Simulation summary

According to r²SCAN, orthorhombic SrCaSi [Pnma, no. 62] has an electronic dielectric permittivity εel (r2SCAN meta-GGA) of 12.18.